First-principles data

TaCoRh2 (space group P4/mmm)
functional: r2SCAN
Im ε_inter at ħω = 3 eV: 31
Im ε_inter at ħω = 5 eV: 9.7